α-quartz SiO2 (P3221, no. 154), aluminum atom occupying a silicon lattice site paired with the hydrogen interstitial, charge +1, spin 1/2, about C1 symmetry, nucleus: Si with 4 O at 1.60 to 1.61 Å, 3.66 Å from the atom with the most spin
functional: HSE06
remark: HSE06, which gave the structure, may spread the hole too far; the isotropic part lacks core polarization
isotropic ²⁹Si hyperfine coupling a: 9.96 MHz
axial ²⁹Si hyperfine coupling b (A∥ = a + 2b): -0.44 MHz

perovskite-type CaTiO3 with 1 Ca on the Ti sublattice and 1 vacancy on the O sublattice per 8 formula units, lowest arrangement found, stress-free, space group P1
functional: r2SCAN+rVV10
remark: not checked against measurements
mean bond length of Ca: 2.414 Å
shortest bond of Ca: 2.158 Å
effective coordination number of Ca: 6.8
largest displacement of Ca from its ideal site: 0.41 Å
mean bond length of Ti: 1.937 Å
shortest bond of Ti: 1.740 Å

gas-phase reaction GeMe3(OiPr) → GeHMe3 + Me2CO
functional: transition-state theory on r2SCAN-D4//PBE0-D3(BJ)
remark: not checked against measurements
log10 of the high-pressure rate constant in s⁻¹ (200 °C): -13.2
log10 of the high-pressure rate constant in s⁻¹ (300 °C): -8.7
log10 of the high-pressure rate constant in s⁻¹ (400 °C): -5.4

AlN(0001) surface terminated by NH2 on three quarters of the top Al and by NH3 on the remaining quarter, reaction Mo(C6H6)2 → Mo(C6H6)* + C6H6, 1.00 nm² cell
functional: optB88-vdW//r2SCAN+rVV10
remark: not checked against measurements; a structure isn't fully relaxed; the polar slab has an unscreened field
reaction energy (from the separated reactants to the separated products): 0.80 eV

IrCl(CO)2* → Ir(CO)2* + Cl* step on the Si-terminated IrSi(011) slab (axes b < a < c)
functional: r2SCAN+rVV10//rev-vdW-DF2
remark: this method puts whole depositions too far uphill
reaction energy (each species adsorbed separately): -0.76 eV

amorphous Al2O3 with 7.2 OH per nm², reaction C3H7Cl2OSi* + H2 → C3H8Cl2OSi + H* at a full inhibitor layer of trichloro(propyl)silane (bound by Si(nPr)Cl3 + H* → SiC3H7Cl2* + HCl; 2.7 per nm²), 1.11 nm² cell, gas at 10 Pa
functional: transition-state theory on optB88-vdW//r2SCAN+rVV10
remark: r2SCAN+rVV10 missed its lab check on layers' densities and losses; one patch of a glass that a learned potential made; the slab has a lower form; with estimated vibrations
log10 of the rate constant of the reaction from the adsorbed state in s⁻¹ (250 °C): -12.0

electron-attachment-induced fragmentation of vapor-phase WF3Cl3 into WF2Cl3⁻ and neutral F
functional: ωB97M-V//ωB97X-D3(BJ)
remark: not checked against measurements
thermochemical threshold energy at 0 K: 0.73 eV

the reaction HN(CH3)2* → CH3NHCH2* + H* on Cu(111)
functional: rev-vdW-DF2
C-H distance in the transition state (breaking bond): 2.07 Å
magnitude of the transition state's imaginary frequency (rigid slab): 75 cm-1
net Bader charge on the adsorbate in the transition state: 0.16 e
zero-point correction to the forward barrier: -0.21 eV

ruthenium interstitial in amorphous TiSi, relaxed from the largest voids, mean over sites
functional: r2SCAN
remark: this method missed its lab check; a learned potential made the glass; a lower path may be missing; single hops understate the barrier to diffusion
barrier of the easiest single hop: 1.53 eV
solution energy at the easiest hop's saddle (against bulk Ru): 0.39 eV

Pca2₁ ZrO2 with 3.12% Ba on cation sites, compensated by vacancies on 1.56% of O sites, (111) film at -3% biaxial strain, one quasi-random Zr31BaO63 cell
functional: r2SCAN+rVV10
mean Bader charge of Ba: 1.52 e
mean Bader charge of Zr: 2.68 e
mean Bader charge of O: -1.34 e

HfO2/SiO2 (La-doped) on Si(001), O atom (bonded to 2 Si at 1.62 to 1.65 Å with an angle of 123°; 2.2 Å into the amorphous SiO2 from the Si/SiO2 interface at the channel's lower face) in a stack
functional: HSE06 ΔSCF
remark: atoms' shifts narrowly missed their lab check; one small model of the interface
core-level O 1s binding-energy shift (relative to the mean line inside the amorphous SiO2 on the channel's upper face): -0.53 eV

gas-phase dissociation SnMe2(CF3) → SnMe(CF3) + CH3
functional: ωB97M-V//ωB97X-D3(BJ)
remark: not checked against measurements
bond dissociation energy at 0 K: 1.61 eV

CH3NH on Hf/N-terminated HfN(100)
functional: r2SCAN+rVV10//rev-vdW-DF2
remark: the same calculation in rev-vdW-DF2 missed its lab check; the program warned about an electronic state
formation energy (against CH4(g), NH3(g) and H2(g)): -0.25 eV

the sublimation 1/2 Mo2Cl10(s) → MoCl5(g), molecular crystal, space group P-1, 1 formula unit per primitive cell
functional: r2SCAN+rVV10//rev-vdW-DF2
remark: the same calculation in rev-vdW-DF2 missed its lab check on differences between like compounds; the crystal has an imaginary mode; the crystal's electronic state is unsure
static sublimation energy (no vibrations): 98.5 kJ/mol
sublimation enthalpy at 298 K: 93.8 kJ/mol

loss of one I atom from adsorbed MoOI2 to the Mo(111) surface, leaving MoOI* and I*
functional: RPBE//rev-vdW-DF2
remark: a bond is so stretched that an adsorbate may be little more than its pieces
activation barrier from the adsorbed reactant: 0.00 eV

gas-phase dissociation Mo(NtBu)(NMe2) → Mo(NtBu) + NMe2
functional: B2GP-PLYP-D3(BJ)//ωB97X-D3(BJ)
remark: not checked against measurements; a ground state's spin is unsure; spin-contaminated
bond dissociation energy at 0 K: 3.67 eV

vapor-phase conversion of RhH(CO)4 and Al(CH3)3 into Rh(CH3)(CO)4 and AlH(CH3)2 by exchange of ligands
functional: r2SCAN-D4 on a saddle from the learned potential OrbMol-v2
remark: not checked against measurements; DFT didn't confirm this saddle
transition-state electronic energy relative to the separated reactants (singlet path): 167.9 kJ/mol

amorphous oxide with a metal composition of In:Ga:Zn = 4:2:3, In atom (with a share of the trapped electrons; neighbours O at 2.12, 2.15, 2.19, 2.36 and 2.42 Å; nearest metal Zn at 2.78 Å; 4.71 Å from the defect) at interstitial H (charge -1; as a hydroxyl; nearest metals Ga at 2.3 Å, Zn at 2.5 Å, Zn at 2.5 Å, Zn at 2.5 Å and Ga at 2.6 Å)
functional: LAK on r2SCAN geometries
remark: such values missed their lab check, which had only other elements; a learned potential made the glass; it may ionize in a larger cell; metals trap two of the electrons, and in HSE06 such forms are almost never as stable as charge +1; the sign means little, as η is near 1
quadrupole coupling C_Q of ¹¹⁵In: -111 MHz
field-gradient asymmetry η: 0.85

a-Ga2O3, Ga atom (bonded to 4 O; to 5 O without the defect; 3.86 Å from the defect) at an O vacancy holding one H (charge +1; as H on metal; the missing O was bonded to 3 Ga; nearest metals Ga at 1.7 Å, Ga at 1.9 Å, Ga at 2.1 Å, Ga at 3.3 Å and Ga at 3.4 Å)
functional: LAK on r2SCAN geometries
remark: such values missed their lab check; a learned potential made the glass
quadrupole coupling C_Q of ⁷¹Ga: -27.3 MHz

amorphous Si3N4 with 4.3 F and 4.3 NH per nm², etch step (*N)3SiF + COF2(g) → (*N)2SiF2 + *N(COF) (COF2 breaking the Si-N back bond), at the Si that starts bonded to F at 1.58, N at 1.73, N at 1.77 and N at 1.80 Å, whose 1.77 Å bond breaks, 1.16 nm² cell
functional: transition-state theory on RPBE//r2SCAN+rVV10
remark: r2SCAN+rVV10 missed its lab check on barriers; its edge-sharing tetrahedra may be unusually reactive; one patch of a glass that a learned potential made; one site of one small amorphous model; the surface is metastable, as it has a lower form
log10 of the rate of crossing the barrier in s⁻¹ (from the gas at 1 Torr, per free site, 25 °C): -26.7
log10 of the rate of crossing the barrier in s⁻¹ (from the gas at 1 Torr, per free site, 250 °C): -15.2
log10 of the rate of crossing the barrier in s⁻¹ (from the gas at 1 Torr, per free site, 600 °C): -9.0

surface reaction MoF6* + SiH3* ⟶ MoF5* + SiH3F* on the Si-terminated tetragonal MoSi2(112) slab
functional: harmonic transition-state theory on r2SCAN+rVV10//rev-vdW-DF2
remark: the same calculation in rev-vdW-DF2 missed its lab check on barriers; the saddle is only one stage's, and another may be higher; DFT didn't follow the whole path
log10 of the forward rate constant in s⁻¹ (200 °C, per site at unit coverages): -7.5
log10 of the forward rate constant in s⁻¹ (300 °C, per site at unit coverages): -4.1
log10 of the forward rate constant in s⁻¹ (400 °C, per site at unit coverages): -1.7
log10 of the backward rate constant in s⁻¹ (300 °C, per site at unit coverages): -4.9

splitting of ClF(g) into atomic chlorine and atomic fluorine
functional: PBE0-D3(BJ)//ωB97X-D3(BJ)
remark: not checked against measurements
bond dissociation energy at 0 K: 2.54 eV

an isolated pair of neutral C and Ag atoms, lowest electronic state found, relative to the separate atoms
functional: scalar-relativistic PBE0
remark: not checked against measurements
interaction energy (1 Å apart): 37.53 eV
interaction energy (1.1 Å apart): 22.62 eV
interaction energy (1.2 Å apart): 13.32 eV
interaction energy (1.3 Å apart): 7.451 eV
interaction energy (1.4 Å apart): 3.732 eV
interaction energy (1.5 Å apart): 1.386 eV

Pca2₁ HfO2 with 3.12% Ca on cation sites, compensated by vacancies on 1.56% of O sites, (111) film at +1% biaxial strain, one quasi-random Hf31CaO63 cell, uniform polarization reversal with the polar and spacer layers swapping roles
functional: PBEsol
remark: not checked against measurements
energy of the reversed state relative to the start, with the dopants left in place: 14.4 meV per formula unit
spontaneous polarization (half the charge switched along c): 48.6 μC/cm²